First-principles data

* rhombohedral Bi₂Te₃, interstitial Fe: r²SCAN+rVV10 minimum Fe–Te interatomic distance in charge state +3 2.56 Å, minimum Fe–Te interatomic distance in charge state +2 2.81 Å, minimum Fe–Te interatomic distance in charge state +1 2.80 Å